Computed values

r2SCAN run on NiSc7Br12 in R-3, (11-20) surface finished: surface energy γ = 0.15 J/m2
r2SCAN run on Th2Pd in I4/mcm, (211) surface finished: surface energy γ = 1.23 J/m2